Calculated properties

DFT-PBEsol gives Ir3CuZn4(100) surface (space group I4/mmm) (6.3 Å film) an E_vac − E_F of 5.04 eV.

DFT-HSE06 gives a neutral vacant selenium site (site 1 of 4) in W3SnS4Se4 (space group Pm) (24-atom cell, from the pure elements) (remark: doubtful: it includes the strain energy of another functional's geometry) an E_f of 0.73 eV.

PET-MAD-S 1.6 (machine-learned potential) gives a bromine substitutional on carbon in cubic ZrC (1 in 16) a substitution energy of 1.09 eV.

WC predicts that an aluminum substitutional on cobalt in Sr2CoO2Cl2 (space group I4/mmm) (1 in 5) has a density of states within about 0.4 eV of the Fermi energy of 0.311 states/eV per atom, a spin polarisation in the vicinity of the Fermi level of -78.12 %, a total spin magnetic moment of the cell of 9.47 Bohr magnetons and a highest spin magnetic moment among all atomic sites of 2.091 Bohr magnetons.